At the HSE06 on r²SCAN geometries level, SiGe (F-43m) at a substitutional Se doping level of 3.7×10²⁰ cm⁻³ (Ge-site dopant fraction x = 1.56%) (ordered alloy, periodic array of neutral dopants, at the undoped r2SCAN lattice, no spin-orbit coupling) (remark: not checked against measurements; its carriers are neither clearly free nor bound) shows a L-valley offset from the conduction band edge in the undoped material of 0.427 eV.

At the r²SCAN on HSE06 geometries level, the complex formed by titanium incorporated on the gallium sublattice and beryllium incorporated on the gallium sublattice (Ti(Ga)–Be(Ga)) in beta-Ga₂O₃ (charge +1, spin 1/2, on the Ga site with 4 O at a mean 1.84 Å and the Ga site with 6 O at a mean 2.00 Å, about Cs symmetry, nucleus: Ga with 4 O at 1.82 to 1.86 Å, 3.24 Å from the atom with the most spin) shows an e²qQ/h for ⁶⁹Ga of -16.0 MHz and a net spin within the atom's Voronoi cell of -0.001 electrons.